DFT (r2SCAN) predicts that a statistically disordered mixed crystal of Ga0.867Mo0.133As (space group F-43m) has a formation energy of -0.28 eV per atom.

DFT (r2SCAN) gives a statistically disordered mixed crystal of Fe1.5Pd0.5MnAl (space group I4mm) a formation energy of -0.20 eV per atom.

DFT (r2SCAN) predicts that a random alloy of Y1.25In0.75O3 (space group Ia-3) has a formation energy of -3.08 eV per atom.

DFT (r2SCAN) gives a statistically disordered mixed crystal of Y0.5Dy1.5O3 (space group Ia-3) a formation energy of -3.90 eV per atom.

DFT (r2SCAN) predicts that Lu2SiO5 (space group P21/c) has a formation energy of -3.60 eV per atom.

DFT (r2SCAN) gives Ba2NF (space group R-3m) a formation energy of -1.97 eV per atom.

DFT (r2SCAN) predicts that a random alloy of Nb0.75Y0.25B2 (space group P6/mmm) has a formation energy of -0.74 eV per atom.

r2SCAN+rVV10 gives HgCd3Te4 (space group P-43m) a formation energy of -0.42 eV per atom.

r2SCAN+rVV10 gives MoO2Cl2 (space group Pmm2) a formation energy of -1.62 eV per atom. Experimentally, MoO2Cl2 (phase not stated) has a formation enthalpy of -171.4 kcal/mol (298 K).

r2SCAN+rVV10 gives a statistically disordered mixed crystal of Pb0.756Ge0.244Se (space group Fm-3m) (remark: The cell didn't keep the structure that is given, since the atoms of one kind of site moved 0.10 Å together, so its values are those of a distorted form) a formation energy of -0.53 eV per atom.

r2SCAN+rVV10 gives Y2FeCo (space group R3m) a formation energy of -0.01 eV per atom.

r2SCAN+rVV10 predicts that a statistically disordered mixed crystal of Sn0.481Hf0.519Se2 (space group P-3m1) has a formation energy of -0.97 eV per atom.

r2SCAN+U gives Magnéli phase Ti6O11 (space group P-1) a formation energy of -3.26 eV per atom. As measured, it has a formation enthalpy of -5248.1 kJ/mol, or -3.1996 eV/atom (298 K).

r2SCAN+rVV10 predicts that MnTe2 (space group P-3m1) has a formation energy of -0.41 eV per atom. Experimentally, MnTe2 (Pa-3) has a formation enthalpy of -30 kcal/mol (298 K).

r2SCAN+rVV10 gives Cd3ZnSe4 (space group P-43m) a formation energy of -0.74 eV per atom.

DFT (r2SCAN) gives a statistically disordered mixed crystal of Cr0.75Ta0.25B2 (space group P6/mmm) a formation energy of -0.42 eV per atom.

r2SCAN+rVV10 predicts that Ba2Ni2Ir (space group R-3m) has a formation energy of -0.14 eV per atom.

r2SCAN+U gives a statistically disordered mixed crystal of Ta2V0.333Mg0.667O6 (space group P42/mnm) a formation energy of -3.17 eV per atom.

DFT (r2SCAN) gives ZrNb2C3 (space group Immm) a formation energy of -0.77 eV per atom.

r2SCAN+U predicts that a statistically disordered mixed crystal of GdTi0.25Cr0.75O3 (space group Pnma) has a formation energy of -3.26 eV per atom.

DFT (r2SCAN) predicts that a statistically disordered mixed crystal of Sc1.5Lu0.5O3 (space group Ia-3) has a formation energy of -3.85 eV per atom.

r2SCAN+rVV10 gives Ag2PtBr8 (space group C2/m) a formation energy of -0.26 eV per atom.

DFT (r2SCAN) predicts that pyrochlore Gd2Sn2O7 has a formation energy of -2.80 eV per atom.

DFT (r2SCAN) predicts that Ba2La2Co4O11 (space group Pmmm) has a formation energy of -2.31 eV per atom.

DFT (r2SCAN) predicts that a statistically disordered mixed crystal of IrAl0.233Y0.767 (space group Pm-3m) has a formation energy of -0.78 eV per atom.

DFT (r2SCAN) predicts that a statistically disordered mixed crystal of RuSi0.5Sc0.5 (space group Pm-3m) has a formation energy of -0.70 eV per atom.

r2SCAN+rVV10 predicts that BaSrNiCu (space group R3m) has a formation energy of 0.01 eV per atom.

r2SCAN+rVV10 predicts that a statistically disordered mixed crystal of GaSe0.625S0.375 (space group P63/mmc) has a formation energy of -0.71 eV per atom.

r2SCAN+rVV10 gives a statistically disordered mixed crystal of Sb2S1.125Se1.875 (space group Pnma) a formation energy of -0.29 eV per atom.

r2SCAN+rVV10 gives C10H10O5Pb (space group P-1) a formation energy of -0.50 eV per atom.

DFT (r2SCAN) predicts that a statistically disordered mixed crystal of CuAl0.233Rh0.767O2 (space group R-3m) has a formation energy of -1.15 eV per atom.

DFT (r2SCAN) predicts that weberite-type Y3TaO7 (space group C2221) has a formation energy of -3.71 eV per atom.